Task: estimate the DFT (r2SCAN) result for the (001) SrIr2Al2 surface (I4/mmm, no. 139).
Answer: E_vac − E_F 2.22 eV